{"formula": "NiCo2FeB4", "sg": "#6", "xc": "PBEsol", "E_f [eV atom⁻¹]": -0.45}
{"formula": "ordered Ti0.5Zr0.5O2", "sg": "#31", "expt.": "ZrTiO4 (Pbcn): formation enthalpy = -2024.1 kJ/mol (298 K)", "xc": "PBEsol", "E_f [eV atom⁻¹]": -3.28}
{"formula": "anti-CdCl2-type Cs2O", "expt.": "formation enthalpy = -82.1 kcal/mol (298 K)", "xc": "PBEsol", "E_f [eV atom⁻¹]": -1.08}
{"formula": "Al2CuCo", "sg": "#26", "xc": "PBE", "remark": "doubtful: it includes the strain energy of another functional's geometry", "E_f [eV atom⁻¹]": -0.30}